## gas-phase dissociative ionization e⁻ + Hf(OEt) → Hf + OEt⁺ (rearranged) + 2 e⁻
B2GP-PLYP-D3(BJ)//ωB97X-D3(BJ) results
remark: not checked against measurements; an atom's spin-orbit lowering may be too small
E<sub>th</sub> (thermochemical, 0 K): 11.59 eV

## gas-phase ion-pair formation e⁻ + WCp(CO)2 → W(CO)2⁺ + Cp⁻ + e⁻
PBE0-D3(BJ)//ωB97X-D3(BJ) results
remark: not checked against measurements; a ground state's spin is unsure
E<sub>th</sub> (thermochemical, 0 K): 10.46 eV

## the gas-phase dissociative ionization e⁻ + ZnMe(CH2tBu) → Zn(CH2tBu) + CH3⁺ + 2 e⁻
PBE0-D3(BJ)//ωB97X-D3(BJ) results
remark: not checked against measurements
E<sub>th</sub> (thermochemical, 0 K): 12.99 eV

## the gas-phase dissociative electron attachment e⁻ + SiMe2(OSiH3) → SiMe(OSiH3) + CH3⁻
B2GP-PLYP-D3(BJ)//ωB97X-D3(BJ) results
remark: not checked against measurements
E<sub>th</sub> (thermochemical, 0 K): 2.35 eV

## dissociative electron attachment to gas-phase Ir(SiH<sub>3</sub>)(CO) producing Ir(SiH<sub>3</sub>)⁻ and CO
ωB97M-V//ωB97X-D3(BJ) results
remark: not checked against measurements
E<sub>th</sub> (thermochemical, 0 K): 0.39 eV

## gas-phase dissociative ionization e⁻ + Ta(NEtMe)3 → Ta(NEtMe)2 + NEtMe⁺ (rearranged) + 2 e⁻
ωB97M-V//ωB97X-D3(BJ) results
remark: not checked against measurements
E<sub>th</sub> (thermochemical, 0 K): 8.81 eV

## gas-phase dissociative ionization e⁻ + BMe3(PH3) → BMe3 + PH3⁺ + 2 e⁻
r2SCAN-D4//ωB97X-D3(BJ) results
remark: not checked against measurements
E<sub>th</sub> (thermochemical, 0 K): 9.76 eV

## dissociative electron attachment to gas-phase Pb(OH)<sub>4</sub> producing Pb(OH)<sub>3</sub>⁻ and OH
CCSD(T)//ωB97X-D3(BJ) results
remark: not checked against measurements
E<sub>th</sub> (thermochemical, 0 K): -1.15 eV

## reaction FeF<sub>2</sub>(CO)<sub>3</sub>(g) + e⁻ → FeF(CO)<sub>3</sub>⁻(g) + F(g)
ωB97M-V//ωB97X-D3(BJ) results
remark: not checked against measurements; spin-contaminated
E<sub>th</sub> (thermochemical, 0 K): 2.16 eV

## H-atom loss on electron ionization of gaseous SiHFBrI (products: SiFBrI⁺ + H + 2 e⁻)
r2SCAN-D4//ωB97X-D3(BJ) results
remark: not checked against measurements
E<sub>th</sub> (thermochemical, 0 K): 11.43 eV

## gas-phase dissociative electron attachment e⁻ + BuPO3H2 → CH3CH2CH2CH2P(O)OH⁻ + OH, parent molecule: butylphosphonic acid
r2SCAN-D4//ωB97X-D3(BJ) results
remark: not checked against measurements
E<sub>th</sub> (thermochemical, 0 K): 3.22 eV

## the gas-phase dissociative ionization e⁻ + GeH2(iBu) → GeH2 + iBu⁺ (rearranged) + 2 e⁻
ωB97M-V//ωB97X-D3(BJ) results
remark: not checked against measurements
E<sub>th</sub> (thermochemical, 0 K): 8.35 eV

## gas-phase dissociative ionization e⁻ + Se(iPr)2 → Se(iPr) + iPr⁺ + 2 e⁻
B2GP-PLYP-D3(BJ)//ωB97X-D3(BJ) results
remark: not checked against measurements
E<sub>th</sub> (thermochemical, 0 K): 9.83 eV

## dissociative electron ionisation of isolated AlH<sub>2</sub>(OH) (products: AlH<sub>2</sub>, OH⁺, 2 e⁻)
PBE0-D3(BJ)//ωB97X-D3(BJ) results
remark: not checked against measurements
E<sub>th</sub> (thermochemical, 0 K): 18.25 eV

## gas-phase dissociative ionization e⁻ + PMe2(NCO) → PMe2 + NCO⁺ + 2 e⁻
CCSD(T)//ωB97X-D3(BJ) results
remark: not checked against measurements
E<sub>th</sub> (thermochemical, 0 K): 15.56 eV

## gas-phase dissociative electron attachment e⁻ + InCp → In⁻ + Cp
ωB97M-V//ωB97X-D3(BJ) results
remark: not checked against measurements; an atom's spin-orbit lowering may be too small
E<sub>th</sub> (thermochemical, 0 K): 2.92 eV

## the gas-phase dissociative ionization e⁻ + HfCpMe3 → HfMe3 + Cp⁺ + 2 e⁻
B2GP-PLYP-D3(BJ)//ωB97X-D3(BJ) results
remark: not checked against measurements
E<sub>th</sub> (thermochemical, 0 K): 13.07 eV

## gas-phase dissociative electron attachment e⁻ + BMe2(NH2) → BMe(NH2) + CH3⁻
PBE0-D3(BJ)//ωB97X-D3(BJ) results
remark: not checked against measurements
E<sub>th</sub> (thermochemical, 0 K): 4.37 eV

## dissociative ionization of gaseous SnH<sub>2</sub>(CF<sub>3</sub>) into SnH(CF<sub>3</sub>) + H⁺ + 2 e⁻ by electron impact
r2SCAN-D4//ωB97X-D3(BJ) results
remark: not checked against measurements
E<sub>th</sub> (thermochemical, 0 K): 15.62 eV

## the gas-phase dissociative ionization e⁻ + NBr → N + Br⁺ + 2 e⁻
B2GP-PLYP-D3(BJ)//ωB97X-D3(BJ) results
remark: not checked against measurements
E<sub>th</sub> (thermochemical, 0 K): 13.71 eV

## dissociative ionization of gaseous Hf(GeH<sub>3</sub>)Cl<sub>3</sub> into Hf(GeH<sub>3</sub>)Cl<sub>2</sub> + Cl⁺ + 2 e⁻ by electron impact
r2SCAN-D4//ωB97X-D3(BJ) results
remark: not checked against measurements
E<sub>th</sub> (thermochemical, 0 K): 18.48 eV

## F-atom loss on electron ionization of gaseous MoFCl (products: MoCl⁺ + F + 2 e⁻)
r2SCAN-D4//ωB97X-D3(BJ) results
remark: not checked against measurements
E<sub>th</sub> (thermochemical, 0 K): 13.43 eV

## gas-phase dissociative electron attachment e⁻ + MoCp(OH)2 → Mo(OH)2 + Cp⁻
B2GP-PLYP-D3(BJ)//ωB97X-D3(BJ) results
remark: not checked against measurements; a ground state's spin is unsure
E<sub>th</sub> (thermochemical, 0 K): 1.82 eV

## reaction MoF<sub>2</sub>(OH)(g) + e⁻ → MoF<sub>2</sub>⁺(g) + OH⁻(g) + e⁻
PBE0-D3(BJ)//ωB97X-D3(BJ) results
remark: not checked against measurements
E<sub>th</sub> (thermochemical, 0 K): 11.55 eV